Simulation summary

Hf3Al2 (P42/mnm); r²SCAN; G-modulus 76 GPa; modulus of elasticity 188 GPa
orthorhombic FeAsO4 (iron(III) arsenate) (No. 62); r²SCAN+U; G-modulus 55 GPa; modulus of elasticity 138 GPa
Rb2Cd5As4 (Cmcm); r²SCAN; G-modulus 17 GPa; modulus of elasticity 46 GPa
CrVO4-type iron orthovanadate; r²SCAN+U; G-modulus 57 GPa; modulus of elasticity 143 GPa
orthorhombic Al2MoO6 (No. 60); r²SCAN+U; G-modulus 123 GPa; modulus of elasticity 314 GPa
V2Ga5 (P4/mbm); r²SCAN; G-modulus 85 GPa; modulus of elasticity 201 GPa
alpha-calcium digermanide; r²SCAN; G-modulus 39 GPa; modulus of elasticity 96 GPa
monoclinic Bi2MgTiO6 (bismuth magnesium titanate) (No. 14); r²SCAN+rVV10; G-modulus 79 GPa; modulus of elasticity 205 GPa
Zr5BN4 (I4/m); r²SCAN; G-modulus 164 GPa; modulus of elasticity 401 GPa
HfZr7 (Immm); r²SCAN; G-modulus 47 GPa; modulus of elasticity 121 GPa
rhombohedral PbMgF6 (No. 148); r²SCAN; G-modulus 26 GPa; modulus of elasticity 57 GPa
rhombohedral Bi8Se9 (No. 166); r²SCAN+D4; G-modulus 18 GPa; modulus of elasticity 46 GPa
tetragonal NdBi3 (No. 139); r²SCAN+rVV10; G-modulus 11 GPa; modulus of elasticity 30 GPa
monoclinic CrP3O9 (chromium(III) metaphosphate) (No. 14); r²SCAN+U; G-modulus 41 GPa; modulus of elasticity 99 GPa
Zr5Sb3Se (P63/mcm); r²SCAN; G-modulus 51 GPa; modulus of elasticity 133 GPa
BaAg3Sb2 (C2/m); r²SCAN+rVV10; G-modulus 17 GPa; modulus of elasticity 47 GPa
monoclinic Ag16CuZn7Sn8Te8S24 (No. 8); r²SCAN+rVV10; G-modulus 16 GPa; modulus of elasticity 45 GPa
AgZn3InS5 (C2221); r²SCAN; G-modulus 25 GPa; modulus of elasticity 68 GPa
hexagonal TbMgAg (No. 189); r²SCAN; G-modulus 20 GPa; modulus of elasticity 54 GPa
rhombohedral CdAl4As4S (No. 160); r²SCAN; G-modulus 38 GPa; modulus of elasticity 97 GPa
orthorhombic LaCrO3 (lanthanum orthochromite) (No. 62); r²SCAN; G-modulus 98 GPa; modulus of elasticity 250 GPa
tetragonal Ba4Ca3 (No. 139); r²SCAN; G-modulus 7 GPa; modulus of elasticity 19 GPa
Ta4NiB (P4/mcc); r²SCAN; G-modulus 140 GPa; modulus of elasticity 352 GPa
triclinic Ca2Mo3O8 (No. 2); r²SCAN+U+rVV10; G-modulus 48 GPa; modulus of elasticity 129 GPa
Ca10AlTi8NbSi10O50 (P-1); r²SCAN; G-modulus 74 GPa; modulus of elasticity 188 GPa
tetragonal CaPd2In7 (No. 139); r²SCAN; G-modulus 30 GPa; modulus of elasticity 78 GPa
tetragonal Zr5TaSi4 (No. 83); r²SCAN+rVV10; G-modulus 105 GPa; modulus of elasticity 257 GPa
orthorhombic MgBeSe2 (No. 33); r²SCAN; G-modulus 29 GPa; modulus of elasticity 76 GPa
orthorhombic BaCu2Te2 (No. 62); r²SCAN; G-modulus 22 GPa; modulus of elasticity 59 GPa
zincblende gallium monoarsenide; r²SCAN; G-modulus 47.7 GPa; modulus of elasticity 117 GPa; vs experiment: shear modulus 47 GPa (polycrystal, 298 K), Young's modulus 117 GPa
BaPd3Al2 (P6/mmm); r²SCAN; G-modulus 42 GPa; modulus of elasticity 111 GPa
YNiIn (P-62m); r²SCAN; G-modulus 32 GPa; modulus of elasticity 87 GPa